* Ti3N2O3 (Cmc21), +1.6% biaxial strain in the (001) plane: PBE a-axis lattice constant 3.817 Å, b lattice parameter 10.08 Å, lattice parameter c 9.929 Å, ρ_calc 3.819 g/cm^3, average nearest-neighbor distance ⟨dNN⟩ 1.941 Å, shortest O–X distance (X in the first shell) 1.935 Å
* hexagonal Mn3Sc3Ge2Si (P-62m): PBE a-axis lattice constant 6.604 Å, lattice parameter c 3.840 Å
* RbFePBr (Cc): PBEsol (remark: doubtful) a-axis lattice constant 7.327 Å, b lattice parameter 11.82 Å, lattice parameter c 5.240 Å, ρ_calc 3.953 g/cm^3, average nearest-neighbor distance ⟨dNN⟩ 2.479 Å, angle between the a and c axes of the conventional cell 110.9 °
* SnCdO2 (Cm): rev-vdW-DF2 a-axis lattice constant 5.271 Å, b lattice parameter 4.756 Å, lattice parameter c 10.35 Å, ρ_calc 6.755 g/cm^3, average nearest-neighbor distance ⟨dNN⟩ 2.188 Å, angle between the a and c axes of the conventional cell 94.49 °
* rhombohedral CoScCa3O6 (R-3c): PBE+U a-axis lattice constant 9.225 Å, lattice parameter c 10.58 Å
* Gd2Au2Sn (P4/mbm): PBE+U a-axis lattice constant 8.046 Å, lattice parameter c 3.799 Å
* tetragonal ScTlF4 (P4/mmm): PBEsol a-axis lattice constant 3.993 Å, lattice parameter c 6.636 Å, ρ_calc 5.106 g/cm^3, average nearest-neighbor distance ⟨dNN⟩ 2.177 Å, shortest Sc–X distance (X in the first shell) 1.982 Å, maximum first-shell bond length around scandium 1.996 Å
* rhombohedral Cd3MgS4 (R3m), ε_[0001] = +0.8%, uniaxial: PBEsol a-axis lattice constant 4.085 Å, lattice parameter c 40.35 Å, ρ_calc 4.184 g/cm^3, average nearest-neighbor distance ⟨dNN⟩ 2.497 Å, shortest Mg–X distance (X in the first shell) 2.449 Å, maximum first-shell bond length around magnesium 2.473 Å
* orthorhombic Ni3Co3Fe2 (Pmmm), biaxial ε∥ = +1.5%, (001) plane: PBE a-axis lattice constant 3.574 Å, b lattice parameter 3.595 Å, lattice parameter c 7.001 Å, ρ_calc 8.577 g/cm^3, average nearest-neighbor distance ⟨dNN⟩ 2.496 Å, shortest Ni–X distance (X in the first shell) 2.490 Å
* Te-I: PBE a-axis lattice constant 4.516 Å, lattice parameter c 5.954 Å, ρ_calc 6.045 g/cm^3, average nearest-neighbor distance ⟨dNN⟩ 2.891 Å; vs measured: a = 4.457, c = 5.929 Å (trigonal, 300 K), density 6.25 g/cm³ (hexagonal-rhombohedral)
* cubic Co2Ta (Fd-3m): PBEsol a-axis lattice constant 6.636 Å, ρ_calc 13.59 g/cm^3, average nearest-neighbor distance ⟨dNN⟩ 2.481 Å, shortest Ta–X distance (X in the first shell) 2.751 Å, maximum first-shell bond length around tantalum 2.873 Å; vs measured: a = 6.72 Å (β, C15 Cu2Mg type, high-temperature phase); Co2Ta (α, MgZn2 type, P63/mmc): density 12.73 g/cm³ (X-ray density, X-ray diffraction)
* tetragonal AlBN2 (P-4m2), biaxial ε∥ = -3.6%, (001) plane: LDA a-axis lattice constant 2.677 Å, lattice parameter c 4.195 Å, ρ_calc 3.636 g/cm^3, average nearest-neighbor distance ⟨dNN⟩ 1.651 Å, shortest Al–X distance (X in the first shell) 1.815 Å, maximum first-shell bond length around aluminum 1.815 Å